Computed values

r2SCAN on HSE06 geometries gives Ca on Al's site next to Sc on Al's site in wurtzite AlN (P63mc) (charge 0, spin 1/2, about C1 symmetry, nucleus: Al with 4 N at 1.85 to 1.90 Å, 1.9 Å from the atom with the most spin) (remark: the isotropic part lacks core polarization) an isotropic ²⁷Al hyperfine coupling a of -26.7 MHz and an axial ²⁷Al hyperfine coupling b (A∥ = a + 2b) of 0.59 MHz.

PBEsol on HSE06 geometries predicts that the carbon-hafnium pair (C_{Al}–Hf_{Al}) in alpha-alumina (charge +1, spin 1/2, about C3 symmetry, nucleus: Al with 6 O at 1.84 to 1.96 Å, 2.95 Å from the atom with the most spin, mean of 3 alike) (remark: this charge is never the stable one; the isotropic part lacks core polarization) has an isotropic ²⁷Al hyperfine coupling a of 6.93 MHz and an axial ²⁷Al hyperfine coupling b (A∥ = a + 2b) of 0.95 MHz.